Relaxed structures from a DFT study of interstitial Li at the perfect screw dislocation in GaP (F-43m)

They can include metastable forms and reference structures, such as a clean host or a free molecule. Learned potentials proposed many of the starting structures, and made any amorphous part.

The defect in the dipole's cell (Ga288LiP288, charge +2, net moment 1 μB), relaxed in r2SCAN:
577
Lattice="20.4179 -18.8984 1.9269 19.8643 18.8984 -1.9277 0 0 15.4207" pbc="T T T"
Ga 28.941 9.844 -0.945
P 13.307 8.981 -0.711
P 26.701 9.105 -0.732
Ga 13.302 6.619 -0.642
Ga 15.531 9.776 -0.57
Ga 24.45 13.037 -0.577
P 17.792 5.889 -0.481
P 24.475 5.953 -0.544
Ga 20.011 6.698 -0.467
P 20.005 9.059 -0.508
Ga 22.229 9.867 -0.548
P 15.533 12.144 -0.531
P 22.223 12.229 -0.489
Ga 17.757 12.947 -0.454
Ga 17.819 3.531 -0.339
P 17.741 15.311 -0.301
Ga 19.957 16.136 -0.286
Ga 15.787 0.367 -0.039
Ga 39.223 0.416 0.014
P 19.879 18.491 -0.027
Ga 5.571 0.46 0.095
P 24.703 -3.512 0.389
Ga 13.575 -2.841 0.368
P 5.476 2.806 0.369
Ga 34.598 3.485 0.391
Ga 26.931 -2.725 0.492
P 32.365 2.651 0.541
Ga 7.702 3.553 0.61
Ga 11.348 -6.049 0.738
P 11.393 -3.733 0.66
P 7.699 5.924 0.714
P 29.21 -6.686 0.823
Ga 30.076 6.694 0.854
P 30.08 9.052 0.934
Ga 9.931 6.663 1.033
P 9.934 9.032 0.957
P 9.087 -6.697 1.068
Ga 31.426 -5.93 1.163
Ga 27.788 3.682 1.222
P 27.822 6.007 1.159
Ga 12.174 9.771 1.171
Ga 25.584 9.889 1.236
P 31.379 -3.524 1.256
P 12.236 2.678 1.296
P 14.435 5.856 1.328
P 25.588 12.253 1.306
Ga 6.769 -2.661 1.448
Ga 16.659 6.654 1.425
Ga 23.353 6.735 1.393
P 16.654 9.017 1.375
P 23.355 9.094 1.365
Ga 18.878 9.822 1.421
Ga 14.4 12.91 1.385
P 4.555 -3.498 1.517
P 10.302 -0.553 1.503
P 25.604 2.813 1.519
Ga 14.45 3.492 1.472
P 21.135 5.922 1.469
P 18.87 12.184 1.47
Ga 21.092 12.994 1.462
Ga 33.607 -2.883 1.598
P 18.943 2.743 1.624
Ga 21.152 3.563 1.606
P 21.062 15.353 1.616
P 33.491 -0.468 1.837
Ga 12.44 0.353 1.847
Ga 25.566 0.462 1.845
P 23.403 -0.379 1.918
Ga 2.211 0.426 1.923
Ga 19.021 0.39 1.902
P 16.819 -0.433 1.952
P 6.688 -0.324 2.002
Ga 35.793 0.396 1.968
P 19.231 -16.14 2.192
Ga 21.454 -15.327 2.212
P 21.332 -3.546 2.209
Ga 16.883 -2.79 2.192
P 21.417 -12.971 2.347
P 14.671 -3.603 2.315
Ga 23.542 -2.729 2.252
P 35.727 2.729 2.282
Ga 4.366 3.587 2.308
Ga 16.941 -12.242 2.386
Ga 23.642 -12.171 2.424
P 16.93 -9.882 2.44
Ga 19.157 -9.074 2.396
P 19.144 -6.714 2.35
Ga 14.681 -5.961 2.441
Ga 21.365 -5.906 2.359
P 14.709 -13.051 2.476
P 23.634 -9.808 2.455
P 25.858 -6.643 2.52
Ga 10.197 -2.799 2.498
Ga 12.456 -9.103 2.645
Ga 25.859 -9.009 2.588
P 28.111 -3.494 2.554
P 8.825 2.885 2.623
Ga 31.233 3.505 2.606
P 12.459 -6.751 2.663
Ga 28.097 -5.881 2.702
P 31.217 5.868 2.71
Ga 8.746 0.564 2.897
Ga 28.946 9.859 2.913
P 11.077 5.868 3.026
P 32.594 -6.765 3.083
Ga 7.962 -5.859 3.056
P 28.965 2.899 3.088
Ga 11.077 3.494 3.123
Ga 26.698 6.746 3.137
P 13.296 9.013 3.147
P 26.708 9.103 3.135
P 7.986 -3.484 3.217
Ga 28.766 0.615 3.229
Ga 13.304 6.643 3.216
Ga 30.31 -2.826 3.266
P 24.476 5.956 3.315
P 20.002 9.052 3.347
Ga 15.527 9.789 3.287
Ga 22.225 9.861 3.307
P 15.522 12.153 3.323
Ga 24.447 13.029 3.273
Ga 24.48 3.603 3.445
P 17.785 5.878 3.374
Ga 20.005 6.691 3.388
P 22.221 12.222 3.364
Ga 17.744 12.961 3.403
P 34.814 -3.624 3.459
Ga 3.413 -2.723 3.502
P 15.586 2.702 3.457
Ga 17.805 3.517 3.517
P 17.716 15.324 3.546
Ga 37.029 -2.794 3.558
P 22.277 2.78 3.553
Ga 19.934 16.144 3.573
P 3.269 -0.377 3.832
P 26.735 -0.359 3.788
P 36.972 -0.438 3.804
Ga 15.627 0.356 3.821
Ga 22.326 0.427 3.825
Ga 39.181 0.397 3.846
P 19.851 18.499 3.835
P 13.381 -0.459 3.92
P 20.142 -0.406 3.851
Ga 5.451 0.428 3.916
Ga 32.572 0.388 3.942
P 22.567 -16.12 4.118
P 18.005 -3.581 4.132
Ga 20.213 -2.761 4.108
Ga 18.101 -15.368 4.155
P 24.677 -3.509 4.245
Ga 13.523 -2.808 4.222
P 5.488 2.798 4.226
P 18.066 -13.012 4.294
Ga 20.294 -12.203 4.283
P 20.279 -9.843 4.326
P 22.492 -6.676 4.312
Ga 18.027 -5.939 4.272
Ga 26.891 -2.711 4.341
P 30.453 -0.575 4.306
Ga 34.601 3.514 4.28
P 24.759 -12.954 4.357
Ga 15.813 -9.106 4.385
Ga 22.505 -9.039 4.367
P 15.808 -6.748 4.354
Ga 24.716 -5.876 4.405
P 32.378 2.701 4.444
Ga 13.591 -12.263 4.451
Ga 26.984 -12.171 4.531
P 13.588 -9.909 4.523
P 26.981 -9.812 4.538
P 11.277 -3.508 4.496
Ga 7.692 3.671 4.506
Ga 11.298 -5.901 4.587
P 7.683 6.001 4.583
P 29.225 -6.709 4.684
Ga 30.071 6.677 4.706
Ga 29.217 -9.073 4.761
P 9.939 9.043 4.815
P 30.076 9.039 4.783
P 9.079 -6.674 4.929
Ga 9.936 6.677 4.888
Ga 31.484 -6.067 5.009
P 27.839 5.93 5.021
P 31.528 -3.742 5.092
Ga 27.814 3.568 5.145
Ga 12.175 9.78 5.057
Ga 25.574 9.893 5.088
P 12.223 2.63 5.181
P 14.429 5.838 5.18
P 16.653 9.012 5.225
P 23.35 9.089 5.22
P 25.573 12.249 5.163
Ga 14.402 12.921 5.248
Ga 6.788 -2.698 5.276
Ga 14.443 3.468 5.335
P 21.131 5.922 5.324
Ga 16.654 6.647 5.279
Ga 23.348 6.73 5.251
Ga 18.877 9.822 5.273
P 18.872 12.187 5.318
Ga 21.096 12.999 5.313
P 4.562 -3.512 5.365
Ga 33.709 -2.847 5.395
P 25.6 2.806 5.379
Ga 8.718 0.521 5.513
P 18.941 2.742 5.475
Ga 21.15 3.564 5.46
P 21.069 15.361 5.461
P 33.785 -0.487 5.704
P 16.815 -0.441 5.747
Ga 19.008 0.387 5.727
Ga 25.646 0.466 5.706
P 6.579 -0.373 5.79
P 23.453 -0.372 5.778
Ga 2.198 0.425 5.808
Ga 35.937 0.375 5.79
Ga 12.352 0.317 5.915
P 19.227 -16.153 6.046
Ga 16.873 -2.794 6.032
Ga 21.446 -15.338 6.063
P 14.663 -3.612 6.138
P 21.335 -3.542 6.073
Ga 23.544 -2.722 6.12
P 35.759 2.712 6.133
Ga 4.362 3.586 6.148
P 21.417 -12.98 6.201
Ga 16.945 -12.232 6.247
P 19.146 -6.71 6.211
Ga 21.367 -5.903 6.219
P 14.716 -13.031 6.347
Ga 23.641 -12.176 6.279
P 16.933 -9.874 6.301
P 23.629 -9.816 6.309
Ga 19.159 -9.07 6.255
Ga 14.678 -5.97 6.281
Ga 25.857 -9.031 6.438
P 25.847 -6.667 6.369
P 28.083 -3.529 6.377
P 8.821 2.76 6.413
Ga 12.451 -9.11 6.467
P 12.45 -6.753 6.458
Ga 28.077 -5.897 6.543
Ga 31.171 3.52 6.508
Ga 10.196 -2.894 6.565
P 30.442 -0.592 6.6
P 31.204 5.88 6.576
Ga 28.941 9.842 6.765
Ga 7.942 -5.872 6.923
Ga 30.331 -2.922 6.907
P 10.29 -0.57 6.908
P 11.064 5.863 6.876
P 32.594 -6.757 6.995
P 28.958 2.761 7.031
Ga 11.039 3.495 6.953
Ga 26.692 6.75 6.967
P 13.307 8.981 6.999
P 26.702 9.1 6.975
P 7.947 -3.511 7.103
Ga 13.303 6.62 7.068
Ga 15.531 9.781 7.14
Ga 24.449 13.038 7.132
P 17.792 5.889 7.23
P 24.475 5.948 7.167
Ga 20.011 6.698 7.244
P 20.004 9.059 7.201
Ga 22.228 9.868 7.162
P 15.532 12.145 7.173
P 22.222 12.23 7.22
P 34.81 -3.614 7.324
Ga 3.423 -2.713 7.349
P 15.611 2.708 7.319
Ga 24.481 3.592 7.314
Ga 17.752 12.955 7.255
Ga 37.022 -2.793 7.424
P 22.271 2.778 7.407
Ga 17.819 3.531 7.372
P 17.734 15.317 7.395
Ga 19.948 16.139 7.422
Ga 32.503 0.33 7.548
P 3.35 -0.364 7.689
P 20.109 -0.402 7.699
P 26.71 -0.376 7.68
P 36.97 -0.439 7.704
Ga 15.788 0.366 7.672
Ga 22.308 0.424 7.662
Ga 39.167 0.394 7.727
P 19.879 18.495 7.673
P 13.639 -0.486 7.757
Ga 5.569 0.461 7.804
Ga 28.844 0.527 7.943
P 22.56 -16.119 7.976
Ga 18.109 -15.361 8.009
P 17.987 -3.574 7.986
Ga 20.197 -2.757 7.961
P 18.074 -13.008 8.149
Ga 20.298 -12.201 8.137
Ga 18.017 -5.934 8.127
P 24.693 -3.519 8.099
Ga 13.575 -2.841 8.078
P 5.476 2.807 8.079
Ga 34.59 3.484 8.109
P 24.761 -12.952 8.215
P 20.283 -9.843 8.18
Ga 15.804 -9.098 8.242
Ga 22.508 -9.04 8.222
P 15.794 -6.738 8.21
P 22.496 -6.679 8.167
Ga 26.911 -2.705 8.193
Ga 13.578 -12.242 8.313
Ga 24.719 -5.88 8.258
P 32.367 2.639 8.264
Ga 7.702 3.553 8.32
Ga 26.981 -12.152 8.415
P 13.57 -9.879 8.38
P 26.983 -9.795 8.406
Ga 11.348 -6.05 8.448
P 11.393 -3.733 8.37
P 7.7 5.924 8.425
P 29.219 -6.685 8.534
Ga 29.224 -9.058 8.619
Ga 30.072 6.7 8.566
P 30.08 9.057 8.645
Ga 9.931 6.664 8.743
P 9.936 9.033 8.667
P 9.087 -6.698 8.777
Ga 31.44 -5.927 8.869
Ga 27.818 3.68 8.939
P 27.822 6.007 8.867
Ga 12.176 9.771 8.881
Ga 25.583 9.891 8.941
P 31.426 -3.53 8.961
P 12.236 2.678 9.007
P 14.436 5.856 9.039
P 25.588 12.255 9.013
Ga 16.659 6.654 9.135
Ga 23.354 6.734 9.102
P 16.654 9.018 9.084
P 23.355 9.094 9.073
Ga 18.878 9.822 9.13
Ga 14.401 12.921 9.083
P 4.554 -3.497 9.226
Ga 33.666 -2.815 9.234
Ga 6.769 -2.661 9.158
P 10.303 -0.552 9.212
P 25.621 2.801 9.229
Ga 14.45 3.493 9.182
P 21.135 5.922 9.179
P 18.87 12.184 9.176
Ga 21.092 12.995 9.172
P 18.943 2.743 9.335
Ga 21.152 3.563 9.318
P 21.061 15.354 9.322
P 33.548 -0.458 9.523
P 23.402 -0.379 9.63
Ga 2.207 0.426 9.631
Ga 12.44 0.353 9.557
Ga 19.02 0.391 9.618
Ga 25.576 0.433 9.551
Ga 35.79 0.372 9.622
P 16.819 -0.433 9.665
P 6.688 -0.323 9.712
P 19.23 -16.152 9.903
Ga 21.447 -15.331 9.922
P 21.329 -3.547 9.919
Ga 16.882 -2.789 9.904
P 14.671 -3.603 10.026
Ga 23.538 -2.727 9.961
P 35.737 2.715 9.985
Ga 4.366 3.588 10.018
P 21.417 -12.974 10.057
Ga 16.94 -12.241 10.097
Ga 23.64 -12.172 10.134
Ga 19.156 -9.074 10.106
P 19.143 -6.714 10.061
Ga 21.363 -5.906 10.069
P 14.71 -13.05 10.189
P 16.93 -9.881 10.151
P 23.634 -9.809 10.165
P 25.86 -6.643 10.228
Ga 14.681 -5.96 10.152
P 28.12 -3.489 10.246
Ga 10.197 -2.799 10.207
Ga 25.859 -9.007 10.297
P 8.825 2.885 10.333
Ga 31.212 3.52 10.314
Ga 12.456 -9.101 10.356
P 12.459 -6.748 10.374
Ga 28.097 -5.871 10.403
P 31.22 5.881 10.42
Ga 28.87 0.573 10.549
Ga 8.746 0.564 10.606
Ga 28.946 9.865 10.621
P 11.077 5.868 10.736
P 32.598 -6.765 10.793
Ga 7.962 -5.858 10.765
P 28.964 2.892 10.815
Ga 11.078 3.495 10.834
Ga 26.697 6.759 10.837
P 26.707 9.112 10.842
P 7.986 -3.483 10.927
Ga 30.331 -2.821 10.937
Ga 13.305 6.643 10.926
P 13.296 9.014 10.858
P 24.479 5.957 11.023
Ga 15.527 9.788 10.995
Ga 22.227 9.861 11.017
P 15.524 12.158 11.023
Ga 24.449 13.028 10.982
P 34.818 -3.611 11.139
Ga 24.488 3.6 11.139
P 17.785 5.879 11.085
Ga 20.006 6.691 11.097
P 20.003 9.053 11.056
P 22.222 12.222 11.073
Ga 17.75 12.954 11.111
Ga 3.413 -2.722 11.211
P 15.585 2.703 11.168
Ga 17.805 3.517 11.228
P 17.726 15.32 11.243
Ga 37.031 -2.793 11.257
P 22.282 2.782 11.263
Ga 19.944 16.142 11.282
P 3.27 -0.376 11.539
P 36.98 -0.432 11.486
P 26.828 -0.323 11.464
Ga 15.626 0.357 11.533
Ga 22.335 0.429 11.535
Ga 32.565 0.394 11.54
Ga 39.188 0.399 11.545
P 19.857 18.5 11.536
P 13.381 -0.458 11.631
P 20.148 -0.404 11.565
Ga 5.452 0.429 11.625
P 22.568 -16.12 11.826
P 18.007 -3.578 11.844
Ga 20.217 -2.759 11.819
Ga 18.099 -15.369 11.857
P 24.689 -3.501 11.946
Ga 13.523 -2.807 11.933
P 30.458 -0.561 11.893
P 5.488 2.799 11.935
P 18.068 -13.011 12.003
Ga 20.294 -12.201 11.992
P 20.282 -9.84 12.035
P 22.497 -6.672 12.021
Ga 18.029 -5.937 11.983
Ga 26.895 -2.665 12.01
Ga 34.609 3.516 11.966
P 24.76 -12.952 12.067
Ga 15.815 -9.101 12.095
Ga 22.508 -9.036 12.076
P 15.81 -6.744 12.064
Ga 24.721 -5.868 12.111
P 32.388 2.699 12.132
Ga 13.592 -12.254 12.159
Ga 26.985 -12.17 12.241
P 13.591 -9.902 12.234
P 26.982 -9.81 12.248
P 11.277 -3.506 12.206
Ga 7.692 3.671 12.216
Ga 11.299 -5.898 12.297
P 7.683 6.002 12.293
P 29.224 -6.704 12.39
Ga 30.073 6.692 12.407
Ga 29.217 -9.069 12.469
P 9.937 9.045 12.524
P 30.079 9.05 12.493
P 9.079 -6.669 12.639
Ga 9.936 6.678 12.598
Ga 31.483 -6.065 12.712
P 27.835 5.962 12.727
P 31.521 -3.738 12.792
Ga 27.813 3.609 12.788
Ga 12.174 9.778 12.768
Ga 25.574 9.894 12.798
P 12.223 2.63 12.892
P 14.43 5.838 12.891
P 16.653 9.014 12.935
P 23.351 9.09 12.93
P 25.573 12.25 12.875
Ga 6.789 -2.697 12.986
Ga 14.443 3.468 13.046
P 21.132 5.923 13.033
Ga 16.655 6.647 12.989
Ga 23.35 6.731 12.956
Ga 18.879 9.82 12.983
P 18.875 12.185 13.029
Ga 14.401 12.878 12.956
Ga 21.1 12.997 13.024
P 4.563 -3.512 13.074
Ga 33.702 -2.858 13.065
P 25.611 2.821 13.082
Ga 8.717 0.521 13.223
P 18.942 2.743 13.185
Ga 21.151 3.566 13.166
P 21.073 15.359 13.172
P 33.768 -0.452 13.352
Ga 19.01 0.389 13.438
Ga 35.967 0.409 13.447
Ga 25.689 0.479 13.351
P 6.579 -0.373 13.5
P 16.817 -0.44 13.458
P 23.487 -0.364 13.485
Ga 2.207 0.427 13.516
Ga 12.35 0.318 13.626
P 19.232 -16.151 13.75
Ga 16.875 -2.793 13.743
Ga 21.45 -15.335 13.771
P 14.665 -3.61 13.849
P 21.346 -3.536 13.782
Ga 23.559 -2.716 13.822
P 35.767 2.727 13.833
P 21.419 -12.977 13.91
P 19.151 -6.706 13.921
Ga 21.373 -5.898 13.927
Ga 4.364 3.587 13.858
Ga 16.948 -12.229 13.953
Ga 23.643 -12.173 13.989
P 16.936 -9.871 14.011
P 23.63 -9.813 14.018
Ga 19.162 -9.066 13.964
Ga 14.68 -5.967 13.992
P 14.72 -13.029 14.053
Ga 25.859 -9.028 14.147
P 25.849 -6.663 14.077
P 28.076 -3.52 14.071
P 8.82 2.76 14.123
Ga 12.454 -9.104 14.176
P 12.451 -6.748 14.169
Ga 28.078 -5.891 14.247
P 30.44 -0.58 14.187
Ga 31.208 3.535 14.175
Ga 10.196 -2.893 14.276
P 31.209 5.891 14.277
Ga 7.943 -5.871 14.634
Ga 30.313 -2.91 14.592
P 10.289 -0.569 14.62
P 11.063 5.863 14.587
P 32.584 -6.754 14.707
P 28.958 2.858 14.706
Ga 11.038 3.495 14.663
Ga 26.691 6.757 14.676
P 7.947 -3.51 14.814
P 34.799 -3.632 15.043
P 15.611 2.709 15.028
Ga 24.476 3.599 15.007
Ga 37.069 -2.825 15.133
Ga 3.428 -2.714 15.06
P 22.271 2.78 15.114
Ga 32.447 0.362 15.234
Li 34.786 -1.227 15.332
Ga 28.77 0.614 15.293
P 3.351 -0.365 15.401
P 20.12 -0.4 15.406
P 26.706 -0.382 15.411
P 37.003 -0.418 15.411
Ga 22.322 0.427 15.363
P 13.638 -0.485 15.467
P 22.562 -16.117 15.685
Ga 18.12 -15.353 15.709
P 17.992 -3.572 15.695
Ga 20.203 -2.755 15.669
Ga 20.302 -12.197 15.845
Ga 18.02 -5.932 15.837
P 18.078 -13.002 15.857
P 24.761 -12.951 15.925
P 20.286 -9.839 15.89
Ga 22.511 -9.036 15.932
P 15.797 -6.735 15.92
P 22.5 -6.675 15.878
Ga 13.584 -12.237 16.016
Ga 15.807 -9.095 15.951
Ga 24.725 -5.877 15.968
Ga 26.981 -12.152 16.126
P 13.573 -9.875 16.089
P 26.981 -9.795 16.116
Ga 29.221 -9.06 16.33
